[r2SCAN+U] Tl2NiMnO6 in R3, rhombohedral (remark: the magnetic order is undecided): magnetic moment = 0.10 μB per atom
[PBEsol, of the electrons alone, at long wavelengths] Na2Al4O7 in P-3, trigonal: refractive index = 1.732, optical anisotropy Δn = 0.012
[r2SCAN+DMFT at 600 K with no U on the anions and a fixed double counting] Mn3FeTe4 in P-3m1, trigonal, double counting: fixed, bands: r2scan, kelvin: 600, wavelength: 5000: band gap in the paramagnetic state (DMFT optics) = 0.0 eV, 5000 nm optical reflectivity within DMFT = 74 %, α(5000 nm) from DMFT = 16.4 per μm, ratio of DMFT to DFT optical spectral weight up to 0.5 eV = 59 %, solar-weighted absorptance of a smooth, flat surface from dynamical mean-field theory = 54 %, DMFT luminous transmittance of a 10 nm thick metallic film = 42 %
[AMSET without the carriers' screening of phonons (r2SCAN's bands fitted to HSE06's, with spin-orbit coupling)] InRh3S6 in I4_1/amd, tetragonal, temperature: 900, bands: hse06, carriers: holes, doping: 19: AMSET-predicted Seebeck coefficient α at nh = 10¹⁹ cm⁻³ and T = 900 K = 556 μV/K, AMSET-calculated p-type power factor maximized over carrier concentration at 900 K = 8.0 μW/(cm K²), doping-optimised p-type AMSET power factor along the most favourable axis at 900 K = 9.2 μW/(cm K²), p-type power factor anisotropy at 900 K (AMSET, best-axis peak over worst-axis value at the same doping) = 1.6, p-type zT_max at 900 K for an assumed κ_lat = 0.58